Simulation summary

compound, case, method, remark, result
a-TiO2 with a surface OH coverage of 4.1 per nm², "reaction Ru(tmm)(CO)3 → Ru(tmm)(CO)2* + CO (Ru(tmm)(CO)3 = tricarbonyl(trimethylenemethane)ruthenium) at a full inhibitor layer of acetylacetone (enol) (bound by Hacac + OH* → C5H7O2* + H2O; 2.0 per nm²), less one molecule per cell,, 1.46 nm² surface unit cell, gas-phase pressure of 10 Pa", transition-state theory on ωB97M-V//r2SCAN+rVV10, "not checked against measurements; from a constrained structure, not a true saddle; one patch of a glass that a learned potential made; with estimated vibrations", "common logarithm of the net per-site reaction rate in s⁻¹ at 150 °C, competition from other reactions ignored -14.8; common logarithm of the net per-site reaction rate in s⁻¹ at 250 °C, competition from other reactions ignored -12.1; common logarithm of the net per-site reaction rate in s⁻¹ at 350 °C, competition from other reactions ignored -10.3"
gas-phase reaction CH3CH2SH + SiF(OSiH3)3 → HF + Si(OSiH3)3(SCH2CH3), second reactant: a molecular model of a fluoride; surface modeled: silica, transition-state theory with Eckart tunneling on PBE0-D3(BJ)//ωB97X-D3(BJ), not checked against measurements, log₁₀ of the rate coefficient in cm³ molecule⁻¹ s⁻¹ at 100 °C in the high-pressure limit -37.2; log₁₀ of the rate coefficient in cm³ molecule⁻¹ s⁻¹ at 200 °C in the high-pressure limit -32.8; log₁₀ of the rate coefficient in cm³ molecule⁻¹ s⁻¹ at 300 °C in the high-pressure limit -29.9; log₁₀ of the rate coefficient in cm³ molecule⁻¹ s⁻¹ at 400 °C in the high-pressure limit -27.8